Computed values

Formula & Symmetry & System & Functional & Remark & Result \\
\hline
InP & F-43m & Be on In's site at the P core of the perfect 60° dislocation, Burgers vector 1/2⟨110⟩, line along ⟨110⟩, glide plane (111), core structure: glide set, with a 5/7 ring and a single period, one defect per 16.7 Å of line & HSE06 on r2SCAN geometries & the same calculation in r2SCAN missed its lab check in Si; includes the potential of a charged line, which depends on the cell & binding energy to the dislocation, positive if they attract, Fermi level 63% of the way up the gap, charge +1 at the core and -1 in the bulk 0.68 eV; binding energy to the dislocation in charge state -1 (positive = attractive) 0.24 eV \\
SiC & P6$_{3}$mc & Mg_Si at a 30° Si-core Shockley partial on the (0001) basal plane, 4H polytype, Burgers vector 1/3⟨1-100⟩, line along ⟨11-20⟩, glide plane (0001), core structure: glide set, with its core atoms paired along the line, one defect per 12.3 Å of line & HSE06 on r2SCAN geometries & the same calculation in r2SCAN missed its lab check in Si & defect–dislocation binding energy at E$_{F}$ = E$_{V}$ + 0.72 eV, positive for attraction 2.85 eV; defect–dislocation binding energy at E$_{F}$ = E$_{V}$ + 2.96 eV, positive for attraction 0.77 eV \\